First-principles data

formula & space group & system & functional & remark & result \\
\hline
aqueous conversion of [Cu(SO4)(H2O)3]⁻ (roughly tetrahedral, singlet, ligand bound by 1 sulfuryl O) to [Cu(SO4)(H2O)]⁻ (linear, singlet, ligand bound by 1 sulfuryl O) & - & balanced by liquid water; ligand, in any protonation state: sulfate & PBE0-D3(BJ)/SMD//B3LYP-D4 with no outer waters & not checked against measurements & standard Gibbs energy difference (products − reactants) at 25 °C -5.2 kJ mol⁻¹ \\
β-Si$_3$N$_4$ & - & Ir$_{\mathrm{Si}}$, most stable configuration of each charge state & HSE & the spin is unsure; the supercell may bias an open shell's anisotropy; not checked against measurements & minimum principal component of the elastic dipole tensor, charge state -1, Fermi level at the valence band maximum (positive for expansion) 0.8 eV; intermediate principal value of the force dipole tensor (elastic dipole, positive for dilation of the crystal) in the -1 charge state, E$_F$ at the valence band top 18.5 eV; largest eigenvalue of the defect force-dipole tensor at charge -1, with the Fermi level at the valence band edge (positive when the defect expands the lattice) 21.8 eV \\
LiNbO3-type TaLiO$_3$ & - & Sb$_{\mathrm{Li}}$ & r2SCAN with HSE06 band edges & - & zero-phonon line energy E$_{ZPL}$ for capture of a hole by the defect with charge +2 2.82 eV; reorganisation energy λ for hole capture by a centre of charge +2 1.19 eV; mean phonon energy ħω for hole capture at q = +2 57 meV; lower bound on the Huang–Rhys factor S for hole capture in charge state +2 20.9; classical barrier ΔE$_b$ for non-radiative hole capture in the +2 charge state 0.55 eV; full width at half maximum of the emission band at 300 K for hole capture at charge +2 0.69 eV \\
a-InGaZnO$_4$ obtained at a quenching rate of 3 K ps⁻¹ & - & Ga atom (bonded to 4 O; 3.02 Å from the defect) at interstitial H (charge -1; as H on metal; nearest metals Zn at 1.7 Å, Ga at 1.8 Å, Ga at 3.0 Å, Zn at 3.3 Å and Ga at 3.3 Å) & r²SCAN & such values missed their lab check; a learned potential made the glass; usually not the lowest form at this charge; includes a lasting rearrangement of the glass & ⁷¹Ga quadrupolar coupling constant C_Q 19.4 MHz; electric field gradient asymmetry parameter 0.48 \\
hydroxylated monoclinic HfO2(-111), with 2.3 terminal OH and 2.3 bridging OH per nm² & - & Cl atom (bonded to Mo) of intact adsorbed MoO2Cl2, coverage 0.76 per nm² & HSE06 ΔSCF on r2SCAN+rVV10 geometries & not checked against measurements & Cl 2p3/2 XPS chemical shift referenced to the Cl atom bonded to Mo in the free MoO$_2$Cl$_2$ molecule -2.48 eV \\
Σ75 (7-51)[11-2] symmetric tilt grain boundary in rock-salt MgO & - & - & r²SCAN & not checked against measurements & grain boundary formation energy 2.262 J m⁻²; BFV (boundary free volume per unit area) 0.46 angstrom \\
amorphous oxide of Ga and Zn in the atomic ratio 1:2 & - & Zn atom (bonded to 4 O; 3.71 Å from the defect) at interstitial H (charge -1; as H on metal; nearest metals Zn at 1.7 Å, Zn at 1.7 Å, Zn at 2.6 Å, Ga at 2.6 Å and Zn at 3.4 Å) & r²SCAN & not checked against measurements; a learned potential made the glass; usually not the lowest form at this charge; without the cell's charged background, about 0.2 eV higher per unit of positive charge; with the core hole its sign may differ & initial-state ΔBE(Zn 1s) vs. the Zn mean in the defect-free film -0.09 eV; initial-state Zn 1s core-level shift (CLS) from the same atom's binding energy in the pristine structure -0.15 eV \\
gaseous CoOBr2⁻ & - & anion of: dibromooxocobalt & ωB97M-V//ωB97X-D3(BJ) & - & ground-state multiplicity 5 \\
Ga$_2$O$_3$ in the amorphous state & - & Ga atom (neighbours O at 1.85, 1.85 and 1.86 Å; H at 1.57 Å; nearest metal Ga at 3.06 Å; 1.57 Å from the defect) at an O vacancy holding one H (charge +1; as H on metal; the missing O was bonded to 4 Ga; nearest metals Ga at 1.8 Å, Ga at 2.1 Å, Ga at 2.2 Å, Ga at 2.3 Å and Ga at 3.4 Å) & LAK ΔSCF on r2SCAN geometries & not checked against measurements; a learned potential made the glass; without the cell's charged background, about 0.2 eV higher per unit of positive charge & ΔE$_B$(Ga 2p) with respect to the pristine-film Ga average -0.02 eV \\
α-cristobalite SiO$_2$(101) (4.9 single silanols/nm²) & - & ordered monolayer of the aminosilane C15H35NSi (O-H* + R-SiMe2(NMe2) → O-SiMe2R* + HNMe2, R = undecyl), coverage 2.45 molecules nm⁻², 2 per surface cell & rev-vdW-DF2 & not checked against measurements & grafting energy per molecule from the vapour onto the ungrafted surface (favourable when negative) -1.52 eV; reaction energy per unit area relative to the uncoated surface and gas-phase molecules (negative = favorable) -3.7 eV/nm² \\
CoSi$_2$ & Fm$\bar{3}$m & fluorite-type structure, under a constant hydrostatic pressure of 8 GPa, in shear on (001) along [110], other stresses relaxed, stress and strain counted from the hydrostatic state & r²SCAN & past the first instability in r2SCAN & ρv² of the slowest elastic wave under 14% shear strain -3.5 GPa; ρv² of the slowest elastic wave under 15.8% shear strain -17.8 GPa; ρv² of the slowest elastic wave under 21% shear strain -20.6 GPa; ρv² of the slowest elastic wave under 35% shear strain -58.0 GPa \\
wurtzite AlN & - & N$_{\mathrm{i}}$, charge -2, spin 1/2, about Cs symmetry, nucleus: Al with 5 N at 1.90 to 1.99 Å, 1.9 Å from the atom with the most spin, mean of 2 alike & PBEsol on HSE06 geometries & this charge is never the stable one; the isotropic part lacks core polarization & isotropic ²⁷Al HFCC -23.7 MHz; b(²⁷Al) = (A$_∥$ − A$_{iso}$)/2 1.88 MHz \\
lone Pd atom on a substrate-free pristine 1H-TaS$_2$ single layer & - & - & r2SCAN+rVV10 on rev-vdW-DF2 geometries & not checked against measurements; noisy, as this method makes the sheet falsely magnetic & ΔE‡ for passage through the sheet, relative to the landing site 3.47 eV \\
aqueous cleavage of the Si-O bond of SiH-O at a corner of the cage Si4O6, whose other corners bear H (a cluster model of hydrogen silsesquioxane) by OH⁻ & - & 3 extra explicit H2O, [etchant] = 1 M, associative pathway & r2SCAN-D4/SMD//B3LYP-D4 & this method missed its lab check; in ωB97M-V/SMD it lies below a neighboring minimum, so is no barrier from that side & ΔG(TS2, 2 H transfers) vs. separated reactants at 25 °C 11.7 kJ mol⁻¹ \\
interstitial-type O defect near the boundary of non-crystalline Al$_2$O$_3$ on non-crystalline InGa$_3$Zn$_2$O$_8$ & - & 0.9 Å into the amorphous InGa3Zn2O8 from interface 2, bonded to 1 Al + 1 Ga + 1 O at charge +2, bonded to 1 Ga + 1 In + 1 Zn at charge -2, Fermi level at the VBM of amorphous InGa3Zn2O8, against O2 molecules & HSE & one site in one model; not checked against measurements & formation energy, charge state +2 -0.53 eV; formation energy, charge state +1 0.42 eV; formation energy, charge state 0 1.08 eV \\
the gas-phase ligand exchange Ru(EtCp)2 + AlH3 → RuH(EtCp) + AlH2(EtCp) & - & - & PW6B95-D3(BJ)//ωB97X-D3(BJ) & not checked against measurements & ΔH$_r$(T = 298 K) 268.9 kJ mol⁻¹ \\
porous OSG (SiCOH) with CH3/Si = 2/3 (Si$_{27}$C$_{18}$O$_{45}$H$_{54}$ cell) & - & reaction Si-CH3 + H2 → Si-H + CH4 of one molecule with one Si-CH3 bond, single site chosen for a low-energy product: bond length 1.83 Å, Si under attack with 3 O and 1 C neighbors, departing C with 3 H and 1 Si neighbors and angles to the bond of 110°, 110° and 111° & r2SCAN+rVV10 & this method missed its lab check on reaction energies; the glass is a bond-switching model & free energy change of the reaction at 25 °C with the by-product evolved as gas and every gaseous species at 1 bar -0.02 eV; free energy change of the reaction at 400 °C with the by-product evolved as gas and every gaseous species at 1 bar -0.09 eV; free energy change of the reaction at 900 °C with the by-product evolved as gas and every gaseous species at 1 bar -0.13 eV \\
rhombohedral MoS$_2$ & - & Ni$_{\mathrm{i}}$ & r2SCAN+rVV10 & a lower state may be missing & number of unpaired electrons (q = +1) 1; number of unpaired electrons (q = 0) 0.0; Ni site-projected magnetic moment inside the PAW augmentation sphere, defect charge +1 0.46 Bohr magnetons \\
AlAs coherently grown on (001)-oriented GaAs & - & mean line of the regular As atoms inside the AlAs in a stack & PBEsol ΔSCF on HSE06 geometries & one small model of the interface; includes this model's interface dipole & ΔBE(As 3d) vs. the GaAs interior mean -0.09 eV \\
W(110) (clean surface) & - & surface W atom (bonded to H and 10 W; level with the adsorbate-free surface's top heavy atom) beside reacted SiH3(NiPr2) (split into C6H16NSi (on W) and H (on W)), adsorbed at a surface density of 0.88 × 10¹⁴ per cm² & PBEsol ΔSCF on r2SCAN+rVV10 geometries & its lab check passed, but had no case like this; other products may be lower & binding energy of the W 4f7/2 photoemission line (zero at the Fermi level, calibrated using one measured line) 31.18 eV; W 4f7/2 core-level shift with respect to the substrate line -0.21 eV \\
amorphous In-Ga-Zn-O (In:Ga:Zn = 1:1:4) & - & O atom (neighbours Zn at 2.05 Å (which has 5 O), Zn at 2.05 Å (4 O), In at 2.15 Å (5 O), In at 2.22 Å (4 O); 2.39 Å from the defect) at an O vacancy (charge +1; the missing O was bonded to 2 In and 2 Zn; nearest metals In at 1.7 Å, Zn at 2.0 Å, Zn at 2.3 Å, Ga at 3.0 Å and In at 3.1 Å) & r²SCAN & a learned potential made the glass; this form is never the stable one in HSE06 & site-projected s spin magnetisation (PAW sphere) 0.004 electrons; p contribution to the atom's net spin in its projector augmented-wave (PAW) sphere 0.056 electrons \\
cassiterite (SnO$_2$) & - & chlorine hopping between interstitial positions, path: the lowest for long-range travel along one line, charge +1 & r²SCAN & a rival form or path lies close; not checked against measurements & migration energy E$_m$ at ΔV/V$_0$ = -1.5% (hydrostatic) 0.576 eV; migration energy E$_m$ at ΔV/V$_0$ = +1.5% (hydrostatic) 0.579 eV; migration barrier E$_m$ (ε$_{biaxial}$ = -2%, (001) plane) 0.775 eV; migration barrier E$_m$ (ε$_{biaxial}$ = +2%, (001) plane) 0.354 eV; minimum hopping barrier among orientations at ε = -1% under uniaxial stress σ ∥ [100] 0.588 eV; minimum hopping barrier among orientations at ε = +1% under uniaxial stress σ ∥ [100] 0.544 eV \\
W(CH$_3$NCH$_2$)* → W* + CH$_3$NCH$_2$* on Si-terminated WSi$_2$(112) in its tetragonal structure & - & - & harmonic transition-state theory on RPBE//rev-vdW-DF2 & the surface itself rearranges; an earlier saddle may be higher & log10 of the reverse reaction rate per site in s⁻¹ at unit coverages and 300 °C 9.5 \\
a free-standing (010) film of 6 cation layers cut from polar orthorhombic (Pca21) ZrO2 & - & polar axis c, with 2 HF taken up on each face per 27 Å² cell & r2SCAN on r2SCAN+rVV10 geometries & not checked against measurements; sensitive to the arrangement of H & magnitude of the vacuum potential step across the slab 0.15 eV \\
mixed H/F-terminated Si(110), made from the one-H-per-top-Si-atom surface by replacing 9.6 H per nm² with F & - & reaction H(surface) + 1/2 F2(g) → F(surface) + 1/2 H2(g), surface area of 1.25 nm² per cell & rev-vdW-DF2//r2SCAN+rVV10 & r2SCAN+rVV10 missed its lab check on metals & ΔE$_r$ averaged over coverage from 0 to this value -3.62 eV \\
Al$_3$Nb & I4/mmm & brittle cleavage parallel to the (100) crystallographic plane, D022 structure, cut between atomic planes 1.92 Å apart, with Nb and Al outermost on both sides & r²SCAN & - & decohesion energy without relaxation at a separation of 1.05 Å beyond the equilibrium interplanar spacing 2.609 J m⁻²; decohesion energy without relaxation at a separation of 1.4 Å beyond the equilibrium interplanar spacing 3.373 J m⁻²; decohesion energy without relaxation at a separation of 1.9 Å beyond the equilibrium interplanar spacing 3.959 J m⁻²; decohesion energy without relaxation at a separation of 2.6 Å beyond the equilibrium interplanar spacing 4.234 J m⁻²; decohesion energy without relaxation at a separation of 3.6 Å beyond the equilibrium interplanar spacing 4.380 J m⁻²; unrelaxed cleavage energy at full separation 4.440 J m⁻² \\
Zr in place of one Al atom 4.9 Å below the Al/Sc-terminated Al3Sc(111) surface & - & - & r2SCAN+rVV10 on rescaled rev-vdW-DF2 geometries & the same calculation in rev-vdW-DF2 missed its lab check on pure metals & E$_f$(Zr_Al) with respect to solid Zr and Al 1.20 eV \\
gas-phase dissociative ionization e⁻ + SiH3CH2SiH2Me → CH3SiH2CH2SiH2 + H⁺ + 2 e⁻ & - & parent molecule: 1,3-disilabutane & CCSD(T)//ωB97X-D3(BJ) & not checked against measurements & thermochemical threshold at 0 K 17.49 eV \\
amorphous In-Ga-Zn oxide (In:Ga:Zn = 2:1:2) & - & 12 O atoms (those within 4 Å of the defect) at an O vacancy holding one H (charge -1; as H on metal; the missing O was bonded to 2 In and 2 Zn; nearest metals In at 2.2 Å, In at 2.2 Å, Zn at 2.5 Å, Zn at 2.9 Å and Zn at 3.0 Å) & r²SCAN & not checked against measurements; a learned potential made the glass; it may ionize in a larger cell; metals trap two of the electrons, and in HSE06 such forms are almost never as stable as charge +1; includes a lasting rearrangement of the glass; without the cell's charged background, about 0.2 eV higher per unit of positive charge & mean initial-state chemical shift in O 1s binding energy with respect to the same sites in the defect-free host -0.03 eV \\
CO$_2$* → CO* + O* step on an Ir(111) surface pre-dosed with 5.8 CO per nm² & - & in-plane cell area 1.03 nm² & rev-vdW-DF2 & not checked against measurements & ΔE$_{rxn}$ (species adsorbed separately) -0.48 eV \\
reactant complex of the gas-phase oxidative addition Ru(chd)(CO)2 + Si2H6 → Ru(SiH3)2(chd)(CO)2 & - & singlet; chd: 1,3-cyclohexadiene & ωB97X-D3(BJ) & - & molar entropy at 298 K and 1 bar referenced to the isolated reactants -175.1 J/(mol K); r_Ru–H (extra reactant–reactant bond) 1.65 angstrom; Ru–H Mayer BO (additional inter-reactant bond) 0.54; Hirshfeld fragment charge (first reactant) 0.18 e \\
electron-induced dipolar dissociation of gaseous ReO$_2$Br into Br⁻ and ReO$_2$⁺ & - & - & CCSD(T)//ωB97X-D3(BJ) & not checked against measurements; some of this molecule's thresholds have a large triples correction; a ground state's spin is unsure & thermochemical threshold at 0 K 10.07 eV \\